Computed values

baddeleyite-type HfO2, Va_O–Sn_Hf pair, charge -1, spin 1/2, on the O site with 3 Hf at a mean 2.08 Å, about C1 symmetry, nucleus: O with 3 Hf at 2.07 to 2.18 Å, 2.53 Å from the atom with the most spin
functional: r²SCAN on HSE06 geometries
quadrupole coupling eQVzz/h of ¹⁷O: -1.26 MHz
net spin on the atom (in its Voronoi cell): 0.030 electrons

α-quartz SiO2, Cu_i–B_Si pair, charge -1, spin 1/2, about C2 symmetry, nucleus: O with 2 Si at 1.61 to 1.62 Å, 4.61 Å from the atom with the most spin, mean of 2 alike
functional: r²SCAN on HSE06 geometries
remark: this charge is never the stable one
quadrupole coupling eQVzz/h of ¹⁷O: -4.62 MHz
net spin on the atom (in its Voronoi cell): 0.007 electrons